DFT results

compound; symmetry; theory; mean Hf-site bond distance (CN = 6) [Å]
CaHfF6; C2/m; PBEsol; 2.001
ordered Sn0.5Si0.5HfO4; P2/m, monoclinic; HSE06; 2.072